First-principles data

Crystal  Space group  System  Functional  Remark  Result
As1 Br2 Rb1 Sn2  P-6m2  substitutional Te impurity at the Br site (Te_Br), 1 in 8  DFT-PBE  doubtful  net spin moment of the cell 0.420 μB; largest spin moment on one atom 0.028 μB
ordered Hf0.75Zr0.25O2  I-42m  neutral Hf vacancy (V_Hf) (site 2 of 2), 48-atom cell  DFT-PBE  -  net spin moment of the cell 4 μB; largest spin moment on one atom 0.602 μB
lithium silver bromide (LiAg2Br3)  P2/m  substitutional Ni impurity at the Ag site (Ni_Ag) (site 2 of 3), 1 in 8  DFT (LDA)  doubtful: the moment doesn't fit the electron count, so bands are partly filled on this k-mesh  net spin moment of the cell 1.111 μB; largest spin moment on one atom 0.864 μB
tetragonal LaOF  -  neutral F vacancy (V_F), 24-atom cell  DFT-PBEsol  -  net spin moment of the cell 1 μB; largest spin moment on one atom 0.040 μB
NbPO5  P4/nmm  Zr substituting for Nb, 1 in 4  DFT-PBE  -  net spin moment of the cell 0.926 μB; largest spin moment on one atom 0.346 μB
Cu-Ni compound Cu3Ni5  I4/mmm  substitutional Mn impurity at the Cu site (Mn_Cu) (next to 4 Cu and 8 Ni), 16.7% Mn  DFT-r2SCAN  -  net spin moment of the cell 9.38 μB; largest spin moment on one atom 3.719 μB
indium gallium phosphide (InGa2P3)  P6_3mc  neutral P vacancy (V_P) (next to 1 Ga and 3 In), 36-atom cell  r2SCAN+D3(BJ)  -  net spin moment of the cell 0.997 μB; largest spin moment on one atom 0.150 μB
Li1 N2 Na1 O6  R-3  substitutional Cd impurity at the Li site (Cd_Li), 1 in 4  DFT-PBE  -  net spin moment of the cell 0.987 μB; largest spin moment on one atom 0.086 μB
lead zirconium titanium oxide (Pb3ZrTi2O9)  P4mm  substitutional Bi impurity at the Pb site (Bi_Pb) (site 1 of 3), 1 in 6  DFT-PBEsol  doubtful  net spin moment of the cell 0.156 μB; largest spin moment on one atom 0.088 μB
yttrium scandium indium nitride (Y2ScInN4)  R3m  substitutional C impurity at the N site (C_N) (next to 3 In and 3 Y), 25% C  DFT-PBEsol  doubtful  net spin moment of the cell 0.085 μB; largest spin moment on one atom 0.037 μB
ordered Ga0.8Al0.2Sb  Cm  neutral Sb vacancy (V_Sb) (site 3 of 5), 30-atom cell  DFT-r2SCAN  doubtful  net spin moment of the cell 0.333 μB; largest spin moment on one atom 0.036 μB
ZrTiS3Se  P3m1  Sb substituting for S (site 3 of 3), 1 in 12  PBE+U  doubtful  net spin moment of the cell 0.004 μB; largest spin moment on one atom 0.001 μB
barium titanium oxide (BaTiO3)  Pm  neutral Ba vacancy (V_Ba), under -1% of biaxial strain in the (001) plane, 30-atom cell  DFT-PBEsol  doubtful: the moment doesn't fit the electron count, so bands are partly filled on this k-mesh  net spin moment of the cell 1.426 μB; largest spin moment on one atom 0.143 μB
H2 Li2 O5 Se1  P2_1  substitutional N impurity at the O site (N_O) (site 3 of 5), 10% N  DFT-PBEsol  -  net spin moment of the cell 1 μB; largest spin moment on one atom 0.552 μB
GeSi2N4  P21/m  neutral Ge vacancy, 28-atom cell  PBE+D3(BJ)  -  net spin moment of the cell 4 μB; largest spin moment on one atom 0.936 μB
GeSiO4  Pmn21  neutral Ge vacancy, 48-atom cell  DFT-PBEsol  doubtful: the moment doesn't fit the electron count, so bands are partly filled on this k-mesh  net spin moment of the cell 2.726 μB; largest spin moment on one atom 0.341 μB
ordered Sn0.5Si0.5O2  P2_1  substitutional N impurity at the O site (N_O) (site 3 of 8), 1 in 16  PBE+D3  doubtful  net spin moment of the cell 1 μB
lithium manganese nitride (Li2MnN2)  P-3m1  substitutional C impurity at the N site (C_N), 12.5% C  WC  -  net spin moment of the cell 11 μB; largest spin moment on one atom 2.708 μB
rock-salt CsF  Fm-3m  neutral F interstitial, 32-atom cell  DFT-r2SCAN  -  net spin moment of the cell 0.999 μB; largest spin moment on one atom 0.249 μB
rock-salt PbSe  Fm-3m  neutral Pb vacancy (V_Pb), 32-atom cell  DFT-PBE  doubtful  net spin moment of the cell 0.324 μB; largest spin moment on one atom 0.021 μB
scandium gallium aluminum nitride (ScGa2AlN4)  P-42m  substitutional Pb impurity at the Ga site (Pb_Ga), 1 in 8  DFT-PBE  -  net spin moment of the cell 0.926 μB; largest spin moment on one atom 0.120 μB
zinc nickel oxide (ZnNi3O4)  R-3m  substitutional Li impurity at the Ni site (Li_Ni), 1 in 12  DFT-r2SCAN  -  net spin moment of the cell 1.079 μB; largest spin moment on one atom 1.597 μB
thallium bismuth selenide (TlBiSe2)  R-3m  substitutional Co impurity at the Tl site (Co_Tl), under +2% of biaxial strain in the (0001) plane (on the ordered crystal's own axes), 1 in 7  DFT-PBEsol  doubtful: the moment doesn't fit the electron count, so bands are partly filled on this k-mesh  net spin moment of the cell 2.249 μB; largest spin moment on one atom 1.776 μB
Mg4SnSiO8  F-43m  P substituting for O (next to 1 Si), 12.5% P  DFT-PBE  -  net spin moment of the cell 0.976 μB; largest spin moment on one atom 0.341 μB